## B<sub>4</sub>AsP<sub>3</sub> in P-43m
DFT (PBEsol) results
E<sub>form</sub>: -0.32 eV per atom

## HgMgS<sub>2</sub> in I-42d
HSE06 hybrid DFT results
calculated E<sub>g</sub>: 2.28 eV

## MoW3Ir2Ni2 in Fmm2
MACE-MPA-0 (machine-learned potential) results
volume: 14.2 Å^3/atom

## C<sub>3</sub>GeSi<sub>6</sub> in R3m
GFN1-xTB (tight binding) results
frequency of the lowest Γ-point optical mode (negative values denote imaginary frequencies): 74.84 1/cm